Simulation summary

Crystal  Symmetry  Case  Theory  Remark  Result
Cs3KV4N8  P-4m2  -  OFR2  -  formation energy from the elements -1.0 eV atom⁻¹
Mo5Sn  Cmmm, no. 65  -  mBEEF  -  electronic density of states near the Fermi level (within about 0.4 eV) 0.817 states/eV per atom
Sn2GeS3  -  sheet  MACE-MPA-0 (machine-learned potential)  -  alloy formation energy referenced to the corresponding GeS and SnS sheets -0.071 meV/atom
Ca2GaInN2  P4mm, no. 99  Sn substitutional on Ga (Sn_Ga), substituted fraction x = 1/4  vdW-DF-C09  doubtful  electronic density of states near the Fermi level (within about 0.4 eV) 0.112 states/eV per atom
In4MgO8Zn  R3m, no. 160  neutral O interstitial (O_i), 28-site supercell  DFT-HSE06  -  computed maximum gap around the Fermi energy 2.049 eV; computed energy of the lowest unoccupied state relative to the highest occupied state 2.049 eV
Mo3Ti  Fm-3m, no. 225  -  DFT-PBEsol  -  electronic density of states near the Fermi level (within about 0.4 eV) 0.795 states/eV per atom; ΔH_mix from the Im-3m end members Mo and Ti -150.9 meV/atom
AgCa2Y  P4mm, no. 99  -  optB88-vdW  -  electronic density of states near the Fermi level (within about 0.2 eV) 1.099 states/eV per atom; average Fermi velocity 2.505 10⁵ m/s
La2ZnGa2  C2/m  neutral Ga vacancy (9-fold site), 30-atom cell, from the pure elements  DFT-PBEsol  -  ΔE_f 2.0 eV
Al9NbTi2  I4/mmm, no. 139  neutral Al on the Nb site (Al_Nb), 48-atom supercell, elemental reference states  PET-MAD-S 1.6 (machine-learned potential)  -  ΔE_f 2.5 eV
Mg7Sb  P-6m2, no. 187  -  optB88-vdW  doubtful  electronic density of states near the Fermi level (within about 0.4 eV) 0.399 states/eV per atom
Ag6SbSn  P-6m2, no. 187  -  PBEsol+D3  -  electronic density of states near the Fermi level (within about 0.4 eV) 0.287 states/eV per atom
AlCoGaHf2Ir2Ni  I212121, no. 24  -  DFT-PBEsol  -  electronic density of states near the Fermi level (within about 0.4 eV) 0.531 states/eV per atom; spin polarization near the Fermi level 8.68 %; maximum local spin moment 1.012 Bohr magnetons; mixing energy relative to Hf2Ir2CoNiAl2 and Hf2Ir2CoNiGa2 in the P-4m2 structure -2.520 meV/atom
Co6Ge5Mn6W  P-62m, no. 189  middle impurity pair  DFT-r2SCAN  doubtful: the cell, or its vacuum, may be too small for this result  net spin magnetization integrated over the cell 39.87 Bohr magnetons
Cu2NiSr  R-3m, no. 166  -  DFT-PBEsol  -  second-order elastic constant C13 20.62 GPa; second-order elastic constant C33 107.9 GPa; second-order elastic constant C44 13.86 GPa; Poisson's ratio (Hill) 0.303; longitudinal acoustic velocity (polycrystalline average) 4.277 km/s; transverse wave speed c_T in a polycrystalline solid 2.272 km/s
Pb3SSe4Sn2(100) surface  I4/mmm, no. 139  4.2 Å slab  DFT (LDA)  doubtful: it includes the strain energy of another functional's geometry  E_surf 0.3 J/m²
A15 IrTi3  -  Sb substitutional on Ti (Sb_Ti), substituted fraction x = 1/24  DFT-PBEsol  -  energy of substitution -0.2 eV